Computed values

Task: estimate the DFT-HSE06 result for In_Hf defect near the interface between amorphous HfO2 and the amorphous In2O3 beneath it (a-HfO2 side, 5.4 Å from interface 1, site with 7 O nearest neighbors) (remark: one site in one model; this method missed its lab check).
Answer: isotropic part of the 17O hyperfine tensor at the atom with the largest spin, charge state 0 -54.4 MHz

Q: What does DFT-HSE06 give for Ga_Hf defect near the interface between amorphous HfO2 and the amorphous In3GaZn2O8 beneath it (a-HfO2 side, 1.2 Å from interface 2, site with 6 O nearest neighbors) (remark: one site in one model; this method missed its lab check)?
A: The isotropic part of the 17O hyperfine tensor at the atom with the largest spin, charge state 0 is -57.5 MHz.